DFT results

Q: What does r²SCAN ΔSCF give for a Ti atom (bonded to 5 O at 1.77 to 2.49 Å and 1 N at 2.23 Å; bonded to the added O; 2.0 Å into the amorphous HfO2 from the electrode's outer plane) at interstitial O (1.5 Å into the amorphous HfO2 from the electrode's outer plane) in a stack of amorphous HfO2 between TiN(001) electrodes with 5.2 more O per nm² (remark: atoms' shifts narrowly missed their lab check; one small model of the interface; the stack has a lower, rebuilt form; includes a wider rearrangement of the stack; atoms move off their sites; a final state screened by an electron from the metal, up to 1 eV under the poorly screened one)?
A: The XPS binding-energy shift of Ti 2p from the same atom's defect-free value is 0.77 eV.

Q: What does PBEsol ΔSCF on r²SCAN geometries give for a substitutional Al impurity at the Ti site in rutile titania (P42/mnm) (charge -1, atom: Ti with 6 O at 1.92 to 2.06 Å, 3.5 Å from the defect) (remark: such values missed their lab check, which had only other elements)?
A: The Ti 2p core-level shift (CLS) referenced to the ideal bulk crystal is -0.01 eV.